Calculated properties

Task: estimate the SevenNet-l3i5+D3(BJ) (machine-learned potential) result for CdHg2Zn3S6 in Cm.
Answer: isotropic shear modulus μ (Hill approximation) 17.98 GPa, polycrystalline Young's modulus (Hill) 49.33 GPa, VRH Poisson's ratio 0.372, vL (polycrystal) 3.987 km s⁻¹, transverse wave speed cT in a polycrystalline solid 1.799 km s⁻¹ and Debye temperature (elastic) 214.0 K

Q: What does GFN1-xTB (tight binding) give for GeSi4C in Imm2?
A: The near-Fermi-level density of states (DOS, window half-width ≈ 0.2 eV) is 0.037 states/eV per atom.

Q: What does r²SCAN give for SrPtSb in P-6m2 (remark: without LO-TO splitting)?
A: The maximum zone-center phonon frequency (no LO-TO splitting) is 186 1/cm.

Q: What does GGA-PBE give for PbSnS2 in P4/mmm?
A: The K0 is 54 GPa.